First-principles data

1. gas-phase dissociative ionization e⁻ + Htfac → tfac + H⁺ + 2 e⁻, parent molecule: trifluoroacetylacetone (enol), tfac: the neutral radical of the trifluoroacetylacetonato ligand: r2SCAN-D4//ωB97X-D3(BJ) thermodynamic threshold (T = 0 K) 17.58 eV
2. gaseous MgClBr, name: bromochloromagnesium: binary-encounter-Bethe (BEB) theory on Hartree-Fock orbitals with an ωB97M-V threshold (remark: not checked against measurements) total EI cross section (12 eV) 0.327 Å², total EI cross section (15 eV) 2.10 Å², total EI cross section (20 eV) 4.84 Å², total EI cross section (30 eV) 7.83 Å², total EI cross section (50 eV) 9.77 Å², total EI cross section (70 eV) 9.82 Å²
3. polar o-Hf$_{0.5}$Zr$_{0.5}$O$_2$ with 12.5% of the cations replaced by Sb and 3.12% of the O sites left vacant as compensation, zero stress, one Hf$_{14}$Zr$_{14}$Sb$_4$O$_{62}$ special quasirandom structure (SQS): r2SCAN+rVV10 one third of the trace of the static dielectric tensor at fixed strain 28.1, static dielectric constant for E ∥ a (long axis), clamped cell 23.7, static relative permittivity ε$_r$ along the b axis at constant strain 28.4, low-frequency dielectric constant along [001], the polar axis, at constant strain 32.0
4. polar o-Hf$_{0.5}$Zr$_{0.5}$O$_2$ with 6.25% of the cations replaced by Mg and 3.12% of the O sites left vacant as compensation, biaxially strained (0%) (111) film, one Hf$_{15}$Zr$_{15}$Mg$_2$O$_{62}$ special quasi-random supercell, monodomain state, direction 1 the long axis and direction 3 the polar axis, with P measured from fluorite: r²SCAN (remark: not checked against measurements) piezoelectric coefficient e$_{33}$ -0.82 C m⁻², piezoelectric coefficient e$_{31}$ -1.02 C m⁻², piezoelectric coefficient e$_{32}$ -1.17 C m⁻², piezoelectric coefficient e$_{15}$ -0.07 C m⁻², piezoelectric coefficient e$_{24}$ 0.67 C m⁻²
5. gaseous Cu(acac)(SMe2), name: (acetylacetonato)(dimethyl sulfide)copper: ωB97X-D3(BJ) Cu partial atomic charge (Hirshfeld) 0.30 e, Hirshfeld fragment charge q(acac) -0.48 e, Hirshfeld charge on the dimethyl sulfide ligand 0.18 e
6. dissociative electron attachment to gas-phase RuOF yielding RuO⁻ + F: PBE0-D3(BJ)//ωB97X-D3(BJ) (remark: not checked against measurements; a ground state's spin is unsure) thermodynamic threshold (T = 0 K) 3.23 eV
7. isolated Rh adatom on one pseudomorphic Rh layer grown on Cu(111): PBEsol (remark: the added element's arrangement is assumed) adatom–Rh bond length (shortest) at the lowest-barrier diffusion transition state 2.41 Å, transition-state height above the clean surface's topmost atom, for the lowest-barrier hop 1.98 Å, Bader charge at the saddle point of the lowest-barrier hop 0.07 e, abs(μ$_{spin}$) on the adatom (Hirshfeld, easiest-hop saddle) 0.00 μ_B
8. reaction Al(C2H5)2(Cp)* → Al(C2H5)(Cp)* + C2H5* on Al/Rh-terminated RhAl(110): harmonic transition-state theory on r2SCAN+rVV10//rev-vdW-DF2 (remark: the same calculation in rev-vdW-DF2 missed its lab check on barriers) base-10 logarithm of the forward reaction rate constant in s⁻¹ at 200 °C 10.8, base-10 logarithm of the forward reaction rate constant in s⁻¹ at 300 °C 11.2, base-10 logarithm of the forward reaction rate constant in s⁻¹ at 400 °C 11.5, log₁₀(k_−1/s⁻¹), reverse step, per site with θ = 1 for each reacting adsorbate, T = 300 °C 9.2, log10 of the probability of reaction per surface impingement from the gas at 300 °C 0.0
9. the reaction Al(CH3CH(CH2)CH3)F* → AlF* + CH3CH(CH2)CH3* on Al/Co-terminated CoAl(110): RPBE//rev-vdW-DF2 (remark: this method puts whole depositions too far uphill) reaction energy with each species adsorbed separately 0.00 eV
10. dissociation step *CH$_3$CCHC → *CH$_3$C + *CHC on the (111) facet of NiSi terminated by both Ni and Si: r2SCAN+rVV10//rev-vdW-DF2 (remark: the same calculation in rev-vdW-DF2 missed its lab check) activation energy (E$_a$) relative to the adsorbed reactant state 2.09 eV
11. amorphous In-Ga-Zn oxide (In:Ga:Zn = 5:1:6), In atom (with a share of the trapped electrons; neighbours O at 2.06, 2.25 and 2.33 Å; nearest metal In at 2.88 Å; 3.65 Å from the defect) at interstitial H (charge -1; as a hydroxyl; nearest metals Zn at 2.4 Å, Zn at 2.5 Å, In at 2.7 Å, Zn at 2.9 Å and Zn at 3.3 Å): HSE06 on r2SCAN geometries (remark: such values missed their lab check, which had only other elements; a learned potential made the glass; it may ionize in a larger cell; metals trap two of the electrons, and in HSE06 such forms are almost never as stable as charge +1) ¹¹⁵In C_Q -361 MHz, quadrupole asymmetry parameter η 0.30
12. polar orthorhombic (Pca21) Hf0.5Zr0.5O2 with uncompensated vacancies on 3.12% of the O sites, (001) film at 0% biaxial strain, one quasi-random Hf16Zr16O62 cell: HSE06 on r2SCAN+rVV10 geometries (remark: not checked against measurements) calculated bandgap energy (counting any defect levels) 2.36 eV
13. (101) surface of α-cristobalite SiO$_2$ with 4.9 fluorine atoms per square nanometer, etch step (*O)SiF3 + H(g) → *OH + SiF3(g) (H• breaking the last Si-O back bond, from the O side; once the site has reacted with 2 HF), 1.63 nm² slab model: r2SCAN+rVV10 change in zero-point energy from the adsorbed reactant to the transition state 0.06 eV, ΔE$_{ZPE}$ of the transition state vs. separated reactants 0.08 eV, vibrational zero-point correction to ΔE$_{ads}$ of the unreacted molecule 0.03 eV, zero-point vibrational energy (ZPVE) correction to the reaction energy, with reactants and products at infinite separation 0.22 eV
14. clean (100)-oriented TiN surface, reaction Mo(NtBu)2(NMe2)2 → Mo(NtBu)2(NMe2)* + NMe2* (Mo(NtBu)2(NMe2)2 = bis(tert-butylimido)bis(dimethylamido)molybdenum) at a full inhibitor layer of trimethoxy(propyl)silane (bound by Si(nPr)(OMe)3 → SiC5H13O2* + CH3O*; 1.7 per nm²), less one molecule per cell,, 1.78 nm² surface unit cell, gas-phase pressure of 10 Pa: transition-state theory on r2SCAN+rVV10 (remark: not checked against measurements; from a constrained structure, not a true saddle; with estimated vibrations) log10 of net reaction events per site per second at 150 °C, disregarding competing reactions -10.3, log10 of net reaction events per site per second at 250 °C, disregarding competing reactions -9.7, log10 of net reaction events per site per second at 350 °C, disregarding competing reactions -9.3
15. amorphous indium gallium oxide (In:Ga = 3:1 in atomic ratio) with interstitial chlorine, site where the -1 charge state is a chloride anion, Cl coordinated to three In atoms at 2.63, 2.72 and 2.84 Å, E$_F$ at the conduction band edge, with respect to 1/2 Cl$_2$: DD-PBE0 (remark: a learned potential made the glass; not checked against measurements; one site in one model) formation energy in charge state -1 -0.24 eV
16. H_i in low-density a-InGaZnO$_4$ (ρ = 5.53 g/cm³), 168-atom model no. 1: HSE06 + transition-state theory with r2SCAN prefactors (remark: a learned potential made the glass; the activation energy is too high, to judge by measurements) lg(D / cm² s⁻¹) at 100 °C for q = +1 -16.6, lg(D / cm² s⁻¹) at 200 °C for q = +1 -13.2, lg(D / cm² s⁻¹) at 300 °C for q = +1 -11.1, lg(D / cm² s⁻¹) at 400 °C for q = +1 -9.6